Computed values

- Cd2MgZn3Te6 [P1, No. 1]: PBEsol+U harmonic average of the effective mass of holes over crystal directions 0.211 m_0
- Al5As2Sb3 [R3m, No. 160]: SG4 harmonic average of the effective mass of holes over crystal directions 0.215 m_0
- SrScPO [Pmc21, No. 26]: r²SCAN harmonic average of the effective mass of holes over crystal directions 0.604 m_0
- Ba3SrCa2S6 [Cm, No. 8]: GGA-PBEsol harmonic average of the effective mass of holes over crystal directions 0.558 m_0, G_VRH 30.01 GPa, modulus of elasticity (Hill average) 75.32 GPa, highest zone-center phonon frequency of the computed cell 275.2 cm-1, ΔH_mix relative to Ba2CaS3 (P-3m1) and Sr2CaS3 (P-3m1) 6.449 meV/atom, Voigt-Reuss-Hill Poisson ratio ν_VRH 0.255
- Mg2CdZnO4 [I-42m]: GGA-PBEsol harmonic average of the effective mass of holes over crystal directions 0.693 m_0, G_VRH 35.18 GPa, modulus of elasticity (Hill average) 96.20 GPa, elastic modulus C11 148.5 GPa, elastic modulus C12 110.5 GPa
- SrAu2O2 [I41/amd]: r2SCAN+D4 harmonic average of the effective mass of holes over crystal directions 0.342 m_0
- Be2CuScTe4 [I-42m, No. 121]: HSE (remark: doubtful) harmonic average of the effective mass of holes over crystal directions 0.692 m_0
- Al3As2N [Cmc21, No. 36]: GGA-PBEsol harmonic average of the effective mass of holes over crystal directions 0.495 m_0, G_VRH 50.53 GPa, modulus of elasticity (Hill average) 130.0 GPa, highest zone-center phonon frequency of the computed cell 617.0 cm-1, ΔH_mix relative to AlN (P63mc) and AlAs (P63mc) 119.5 meV/atom, Voigt-Reuss-Hill Poisson ratio ν_VRH 0.286
- KRbZrClI3Br2 [P1, No. 1]: r2SCAN+rVV10 (remark: doubtful) harmonic average of the effective mass of holes over crystal directions 1.510 m_0
- Mg2Zn2SnGeO8 [C2/m, No. 12]: r²SCAN (remark: doubtful) harmonic average of the effective mass of holes over crystal directions 1.755 m_0
- Mg3Sn3Zn2O8 [P4mm, No. 99]: LDA (remark: doubtful) harmonic average of the effective mass of holes over crystal directions 2.401 m_0
- Rb2MgSnSe4 [I-4]: r2SCAN+D3(BJ)-ATM harmonic average of the effective mass of holes over crystal directions 0.833 m_0
- K2LuInO4 [P2/m, No. 10]: r2SCAN+D3(BJ) (remark: doubtful) harmonic average of the effective mass of holes over crystal directions 1.672 m_0
- LiLaTe2 [P3m1, No. 156]: r²SCAN harmonic average of the effective mass of holes over crystal directions 0.589 m_0
- NaBaLaI6 [P3, No. 143]: r²SCAN (remark: doubtful) harmonic average of the effective mass of holes over crystal directions 1.605 m_0
- Ag2CdSnBr6 [R3, No. 146]: r²SCAN harmonic average of the effective mass of holes over crystal directions 1.054 m_0, G_VRH 7.39 GPa, modulus of elasticity (Hill average) 20.75 GPa, elastic modulus C11 45.54 GPa, elastic modulus C12 30.34 GPa